Calculated properties

ωB97M-V/SMD//B3LYP-D4 run on transition state in the aqueous oxidation of the Si-Si bond of SiH(SiH3)2-SiH3 (a cluster model of silicon) by peracetic acid with HF, 3 further explicit waters, etchant at 1 mol/L, its parts already together, one-step oxidation; at this point: 2 Si-O bonds form, Si-Si breaks, O-O breaks and 2 H transfers finished: Si(central)–Si(leaving) Wiberg index = 0.76, q_IAO(central Si) = -0.01 e, net atomic charge of the leaving Si from IAO population analysis = 0.61 e, forming-bond Si–O Wiberg index = 0.14
ωB97M-V/SMD//B3LYP-D4 run on first transition state in the aqueous oxidation of the Si-Si bond of Si(BH3⁻)(SiH3)(OH)-SiH3 (a cluster model of silicon with boron) by HO2⁻, 3 further explicit waters, etchant at 1 mol/L, multistep oxidation; at this point: Si-O forms (remark: continuum solvation is poor at so high a charge) finished: Si(central)–Si(leaving) Wiberg index = 0.93, q_IAO(central Si) = 0.64 e, net atomic charge of the leaving Si from IAO population analysis = 0.37 e